Simulation summary

With RPBE-D3//r2SCAN+rVV10, we obtain for SiMe3(OMe) adsorbed on β-Si3N4(0001) with 6.0 F and 6.0 NH per nm² (coverage 0.67 per nm², intact) (remark: not checked against measurements) an adsorption energy (negative if bound) of -0.44 eV.
With RPA@PBEsol//r2SCAN+rVV10, we obtain for OH adsorbed on bare TiN(100) (coverage 0.86 per nm², intact) (remark: not checked against measurements) an adsorption energy (negative if bound) of -3.58 eV.
With r2SCAN+rVV10//rev-vdW-DF2, we obtain for tmeda adsorbed on Si-terminated CoSi2(111) (tmeda: tetramethylethylenediamine) (remark: the same calculation in rev-vdW-DF2 missed its lab check) an adsorption energy (negative if bound) of -1.88 eV and a formation energy (against CH4(g), NH3(g) and H2(g)) of 4.61 eV.
With r2SCAN+rVV10//rev-vdW-DF2, we obtain for Al(CH3)2Cl adsorbed on Mo(321) (remark: the same calculation in rev-vdW-DF2 missed its lab check; some starts fell apart, so it may be short-lived) an adsorption energy (negative if bound) of -3.13 eV and a formation energy (against Al(s), CH4(g), HCl(g) and H2(g)) of -2.91 eV.
With ωB97M-V//r2SCAN+rVV10, we obtain for H2Se adsorbed on hydroxylated monoclinic HfO2(-111), with 2.3 terminal OH and 2.3 bridging OH per nm² (coverage 0.76 per nm², intact) (remark: not checked against measurements; at best metastable, as a reacted form is lower in r2SCAN+rVV10) an adsorption energy (negative if bound) of -0.75 eV.
With RPBE-D3//r2SCAN+rVV10, we obtain for hexafluoroacetylacetone (enol) adsorbed on amorphous SiO2 with 4.1 OH per nm² (coverage 0.69 per nm², intact) (remark: the same calculation in r2SCAN+rVV10 missed its lab check; one small patch, and a learned potential made the glass; the surface is metastable, as it has a lower form) an adsorption energy (negative if bound) of -0.76 eV.
Calculations on O2 on Rh(111) in the presence of preadsorbed Cp (1.3 × 10¹⁴ cm⁻²) (1.57 nm² of surface per periodic cell) with optB88-vdW//rev-vdW-DF2 (remark: the same calculation in rev-vdW-DF2 missed its lab check on clean surfaces) yield an adsorption energy (negative if bound) of -1.88 eV.
Calculations on H2S adsorbed on fluorinated bixbyite Y2O3(111), with 3.1 bridging F per nm² (coverage 0.52 per nm², intact) with RPA+rSE@PBEsol//r2SCAN+rVV10 (remark: not checked against measurements; at best metastable, as a reacted form is lower in r2SCAN+rVV10) yield an adsorption energy (negative if bound) of -0.65 eV.
With ωB97M-V//r2SCAN+rVV10, we obtain for Mn(MeCp)(CO)3 adsorbed on hydroxylated α-Al2O3(0001), with 15.3 bridging OH per nm² (coverage 0.73 per nm², intact) (remark: not checked against measurements) an adsorption energy (negative if bound) of -0.83 eV.
With RPBE-D3//r2SCAN+rVV10, we obtain for NH3 adsorbed on fluorinated anatase TiO2(001), with 4.7 terminal F per nm² (non-dissociative adsorption, θ = 0.78 nm⁻²) (remark: not checked against measurements; the real surface's reconstruction is left out) an adsorption energy (negative if bound) of -1.03 eV.
Calculations on Al(CH3CH(CH2)CH3)3 adsorbed on Al-terminated γ-TiAl(110) with optB88-vdW//rev-vdW-DF2 (remark: the same calculation in rev-vdW-DF2 missed its lab check; some starts fell apart, so it may be short-lived) yield an adsorption energy (negative if bound) of -1.18 eV and a formation energy (against Al(s), CH4(g) and H2(g)) of 6.40 eV.
Calculations on C6H6* on Ru(10-11) with RPBE//rev-vdW-DF2 (remark: the same calculation in rev-vdW-DF2 missed its lab check) yield an adsorption energy (negative if bound) of -0.83 eV and a formation energy (against CH4(g) and H2(g)) of 6.17 eV.
Calculations on SiH4 adsorbed on W(110), with half a layer of O in threefold hollows (2×1) (coverage 0.88 per nm², intact) with rev-vdW-DF2 (remark: not checked against measurements; at best metastable, as a reacted form is lower in r2SCAN+rVV10) yield an adsorption energy (negative if bound) of -0.34 eV.
With ωB97M-V//r2SCAN+rVV10, we obtain for Hf(NEtMe)4 adsorbed on bare Cu2O(111) (non-dissociative adsorption, θ = 0.81 nm⁻²) (remark: not checked against measurements) an adsorption energy (negative if bound) of -4.06 eV.
With rev-vdW-DF2//r2SCAN+rVV10, we obtain for SiMe4 adsorbed on Si(100)-(2×1), with one F on each dimer atom (coverage 0.85 per nm², intact) (remark: not checked against measurements) an adsorption energy (negative if bound) of -0.25 eV.
With HSE06-D3//r2SCAN+rVV10, we obtain for atomic H on mono-Cl-terminated Ge(111) (0.80 adsorbates per nm²) (remark: not checked against measurements; distant slab atoms move, so it may depend on the cell's size; at best metastable, as a reacted form is lower in r2SCAN+rVV10) an adsorption energy (negative if bound) of -0.47 eV and an adsorption energy (against half a free H2 molecule) of 1.79 eV.
With r2SCAN+rVV10//rev-vdW-DF2, we obtain for NH3/Ir(111) (methylcyclopentadienyl precoverage 1.9 nm⁻²) (1.61 nm² of surface per periodic cell) (remark: the same calculation in rev-vdW-DF2 missed its lab check on clean surfaces) an adsorption energy (negative if bound) of -0.96 eV.
With vdW-DF2, we obtain for HfCl4 adsorbed on a bare RuAl(110) slab (non-dissociative adsorption, θ = 1.00 nm⁻²) (remark: the same calculation in r2SCAN+rVV10 missed its lab check; at best metastable, as a reacted form is lower in r2SCAN+rVV10) an adsorption energy (negative if bound) of -1.04 eV.
Calculations on Cu(hfac)(vtms) adsorbed on Al-terminated θ-CuAl2(001) precovered with 21.9 Cu per nm² (1.83 nm² cell, hfac: hexafluoroacetylacetonate, vtms: vinyltrimethylsilane, SiC5H12) with optB88-vdW//rev-vdW-DF2 (remark: the same calculation in rev-vdW-DF2 missed its lab check on clean surfaces; the surface itself rearranges; the layer rearranges into a lower form than its reference; it may split as it lands; the layer is metastable) yield an adsorption energy (negative if bound) of -2.33 eV.
Calculations on N2(ads) on NiSi(111) with Ni/Si termination with rev-vdW-DF2 (remark: this method missed its lab check) yield an adsorption energy (negative if bound) of -0.29 eV and a formation energy (against NH3(g) and H2(g)) of 1.40 eV.
With RPBE//rev-vdW-DF2, we obtain for Al(Me-amd)(C2H5)2 on NiAl(110), mixed Al/Ni termination (Me-amd: N,N'-dimethylacetamidinate) (remark: the same calculation in rev-vdW-DF2 missed its lab check) an adsorption energy (negative if bound) of 0.50 eV and a formation energy (against Al(s), CH4(g), NH3(g) and H2(g)) of 8.06 eV.
With rev-vdW-DF2, we obtain for CpH adsorbed on Al/Co-terminated CoAl(110) (remark: this method missed its lab check) an adsorption energy (negative if bound) of -2.00 eV and a formation energy (against CH4(g) and H2(g)) of 4.00 eV.
With ωB97M-V//r2SCAN+rVV10, we obtain for H2O adsorbed on a bare In0.5Ga0.5As(110) slab (non-dissociative adsorption, θ = 0.69 nm⁻²) (remark: the same calculation in r2SCAN+rVV10 missed its lab check; the alloy is an ordered stand-in) an adsorption energy (negative if bound) of -0.88 eV.
Calculations on H2S on hydroxylated wz-ZnO(0001) with 5.6 nm⁻² bridging OH (non-dissociative adsorption, θ = 0.92 nm⁻²) with r2SCAN+rVV10 (remark: not checked against measurements; the slab has an unscreened polarization field; at best metastable, as a reacted form is lower in r2SCAN+rVV10; a bond of the surface opens) yield an adsorption energy (negative if bound) of -0.49 eV.
With ωB97M-V//r2SCAN+rVV10, we obtain for Mo(C6H6)2 adsorbed on hydroxylated m-ZrO2(-111), 4.5 bridging OH nm⁻² (non-dissociative adsorption, θ = 0.75 nm⁻²) (remark: not checked against measurements) an adsorption energy (negative if bound) of -1.03 eV.
Calculations on GaMe3 adsorbed on bare GaAs(110) (coverage 0.74 per nm², intact) with r2SCAN+rVV10 (remark: this method missed its lab check; at best metastable, as a reacted form is lower in r2SCAN+rVV10) yield an adsorption energy (negative if bound) of -0.98 eV.
Calculations on EtCpH adsorbed on Al/Ir-terminated IrAl(110) (EtCpH: 1-ethylcyclopentadiene) with optB88-vdW//rev-vdW-DF2 (remark: the same calculation in rev-vdW-DF2 missed its lab check) yield an adsorption energy (negative if bound) of -1.90 eV and a formation energy (against CH4(g) and H2(g)) of 5.18 eV.
With optB88-vdW//rev-vdW-DF2, we obtain for SiHF3 adsorbed on Si-terminated IrSi(011) (axes b < a < c) (remark: the same calculation in rev-vdW-DF2 missed its lab check) an adsorption energy (negative if bound) of -0.31 eV and a formation energy (against HF(g), SiH4(g) and H2(g)) of -4.37 eV.
With vdW-DF2, we obtain for Zn(acac)2 precursor on bare Cu(111) (non-dissociative adsorption, θ = 0.67 nm⁻²) (remark: the same calculation in r2SCAN+rVV10 missed its lab check) an adsorption energy (negative if bound) of -0.72 eV.